First-principles data

diamond(111), with one H on each top C atom, after replacing 4.6 H per nm² by Cl, removal of one surface atom as CCl(g), 0.88 nm² slab cell
functional: RPBE//r²SCAN+rVV10
remark: not checked against measurements; an upper bound
energy cost of removal at the easiest site found, with any ligands abstracted from the surface: 8.63 eV

the gas-phase abstraction CoCl2 + SiCl3 → CoCl + SiCl4
functional: transition-state theory with Eckart tunneling on ωB97M-V//ωB97X-D3(BJ)
remark: not checked against measurements; in ωB97M-V at 300 °C it's limited by collisions, so only an upper bound; overstated, as the saddle lies below the reactants
common logarithm of the high-pressure limiting rate coefficient in cm³ molecule⁻¹ s⁻¹ at 100 °C: -9.6
common logarithm of the high-pressure limiting rate coefficient in cm³ molecule⁻¹ s⁻¹ at 200 °C: -9.5
common logarithm of the high-pressure limiting rate coefficient in cm³ molecule⁻¹ s⁻¹ at 300 °C: -9.5
common logarithm of the high-pressure limiting rate coefficient in cm³ molecule⁻¹ s⁻¹ at 400 °C: -9.4

hafnon (hafnium orthosilicate), helium interstitial (He_i), at the lowest point of the migration energy curve
functional: hybrid DFT (HSE06)
remark: not checked against measurements
lowest principal elastic dipole moment at charge 0 (positive sign: defect expands the lattice): 0.6 eV
middle principal value of the elastic dipole tensor P_ij at q = 0 (positive = expands the crystal): 2.3 eV
largest principal value of the elastic dipole tensor in charge state 0 (positive for lattice expansion): 6.5 eV

Rh interstitial in a-TiO2, charge state q = +1, arithmetic mean over cells
functional: DFT (r2SCAN)
remark: a learned potential made the glass
Bader charge on the rhodium (Rh) atom before migration: 0.69 e
net magnetic moment (spin) before the hop: 0.0 μ_B
distance between Rh and the closest neighboring atom in the initial configuration for migration: 1.97 Å
lattice strain energy of the amorphous network before the migration jump: 1.04 eV